Calculated properties

aqueous [WO2F3(OH)]³⁻, distorted octahedral, doublet | ωB97M-V/SMD//B3LYP-D4 with no outer waters | IAO partial charge of W: 1.89 e | ⟨q_IAO⟩ of the F ligands: -0.74 e | average IAO charge per oxo ligand: -1.03 e | net charge of the coordinated OH group in the intrinsic atomic orbital basis: -0.61 e | highest IAO charge on any H atom: 0.366 e | W spin population: 0.85